Simulation summary

Calculations on Th₄As₃PTe₄ [I4̄2m, tetragonal] with GGA-PBEsol yield a vt (polycrystal) of 2.122 km/s and a ΘD (elastic) of 237.5 K. With GGA-PBEsol, we obtain for the (100) surface plane of MgScSe₂I [I4̄m2, tetragonal] (6.4 Å slab) a conduction band minimum below the vacuum level of 4.7 eV. Calculations on Sb at the vanadium position (Sb_V) in MoVS₄ [P6̄m2, hexagonal] (1-in-4 replacement) with LDA yield an average DOS within approximately ±0.4 eV of the Fermi level of 0.340 states/eV per atom, a total magnetic moment per cell of 0.002 μ_B and a maximum local spin moment of 0.001 μ_B. With TPSS, we obtain for the (0001) surface of akimotoite (MgSiO3) [R-3] (9.1 Å film) a conduction band minimum below the vacuum level of 0.9 eV. With r²SCAN+D3(BJ)-ATM, we obtain for HfTaNbC₃ [I4mm, tetragonal] an average DOS within approximately ±0.2 eV of the Fermi level of 0.300 states/eV per atom. Calculations on the (112̄0) surface plane of WN₂ [P6₃/mmc, hexagonal] (5.9 Å slab) with SevenNet-0 (machine-learned potential) yield a specific surface energy of 1.5 J/m². Calculations on 2H-LiNbS₂ [P6₃/mmc, hexagonal] with HSE06@PBE yield a computed bandgap of 1.1 eV. Calculations on a neutral C interstitial (Cᵢ) in ScTaC₂ [R3̄m, rhombohedral] (28-atom supercell, elemental reference states) with SevenNet-l3i5 (machine-learned potential) yield a formation energy of 3.3 eV.